Simulation summary

| Crystal | Space group | System | Method | Remark | Result | experimental value |
|---|---|---|---|---|---|---|
| HfN | P63/mmc | - | LDA | doubtful | mean Fermi velocity ⟨vF⟩ 5.108 10⁵ m/s | - |
| A7 Sb | - | biaxially strained by -2.4% in the (0001) plane | GGA-PBE | doubtful: the k-mesh, or the interpolation on it, may be too coarse | electronic density of states near the Fermi level (within about 0.2 eV) 0.184 states/eV per atom | - |
| Sc4GaAl3N8 | #6 | uniaxially strained by -1% along [100] | GGA-PBEsol | - | calculated Eg^dir 0.531 eV | - |
| Na3LiCl4 | #215 | - | LDA | doubtful | hole conductivity effective mass (directional harmonic mean) 1.966 m_0 | - |
| ScAl5N6 | R3 | +1% biaxial strain in the (11-20) plane | LDA | - | average volume per atom 10.9 Å^3/atom | - |
| InAl5P3As3 | Cm | - | PBE0@PBE | - | calculated band gap 2.57 eV | - |
| BaCaCr2O6 | #123 | biaxially strained by -3% in the (001) plane | GGA-PBE | not the ground state | electronic density of states near the Fermi level (within about 0.2 eV) 0.569 states/eV per atom; spin polarization near the Fermi level 99.11 % | - |
| LaPt2GeSn | #25 | uniaxially strained by +3% along [001] | GGA-PBEsol | - | average volume per atom 20.7 Å^3/atom | - |
| Hg2CdTe3 | #5 | - | LDA | - | calculated Eg^dir 0.651 eV | - |
| 1T-SnSe2 | P-3m1 | +3% uniaxial strain along [1-100] | HSE06@PBE | - | calculated Eg^dir 1.116 eV | unstrained SnSe2 (CdI2 type, P-3m1): smallest direct gap = 1.62 eV (single crystal, 300 K, forbidden direct transitions, optical absorption edge) |
| YLuO3 | #164 | biaxially strained by +1% in the (0001) plane | PW91 | - | calculated Eg^dir 4.522 eV | - |
| LaFe3B4O12 | R32 | - | GGA-PBEsol | not the ground state; doubtful | calculated band gap 0.44 eV | - |
| NaBiS2 | #166 | biaxially strained by +0.75% in the (0001) plane | MACE-MPA-0 (machine-learned potential) | - | average volume per atom 24.7 Å^3/atom | - |
| TiAl | Pnma | - | PW91 | - | electronic density of states near the Fermi level (within about 0.4 eV) 0.732 states/eV per atom | - |
| InF3 | R-3c | - | r²SCAN | doubtful: two programs disagree under PBEsol | hole conductivity effective mass (directional harmonic mean) 3.042 m_0 | - |
| InBNP | #156 | - | PBEsol+D3 | - | electronic density of states near the Fermi level (within about 0.2 eV) 0.225 states/eV per atom | - |